HSE12s gives GaCuPd2 (space group #123) an electronic density of states near the Fermi level (within about 0.2 eV) of 0.139 states/eV per atom.

HSEsol+SOC gives Lu2BaO3 (space group #164) a lowest zone-centre optic mode frequency (negative when imaginary) of 73.23 cm⁻¹.